{"compound": "initially bare Mo(110), then modified (added S: 10.7 per nm²)", "system": "recoil ejection of S from the surface, kick along the outward normal to the S atom, which has 3 S-Mo bonds to the surface and is outermost, 0.84 nm² cell at 0 K, one trajectory after a recoil of 5.605 eV", "method": "r2SCAN molecular dynamics", "rise of the S (at 9.38 fs) [Å]": 0.52, "rise of the S (at 21.23 fs) [Å]": 1.05, "rise of the S (at 37.96 fs) [Å]": 1.57, "rise of the S (at 57.39 fs) [Å]": 2.00, "rise of the S (at 87.11 fs) [Å]": 2.51}